First-principles data

tetragonal CrRh<sub>12</sub>Zn<sub>3</sub> (P4/mmm), same cell size and shape as CrPt<sub>12</sub>Zn<sub>3</sub>
functional: r2SCAN meta-GGA
calculated band gap: 0.00 eV

monoclinic GePdTe<sub>4</sub> (P2/m)
functional: MS1
density of states within about 0.2 eV of the Fermi energy: 0.507 states/eV per atom

monoclinic Br<sub>2</sub>Cs<sub>2</sub>F<sub>4</sub>Hf (C2/m), biaxial ε<sub>∥</sub> = +1%, (001) plane
functional: r2SCAN meta-GGA
mean atomic volume: 28.6 Å3/atom

orthorhombic AlGeO<sub>5</sub>Y (Pbam), under +1.12% shear between [100] and [001]
functional: r2SCAN meta-GGA
strain energy per atom: 0.475 meV atom⁻¹
shear stress: 1.271 GPa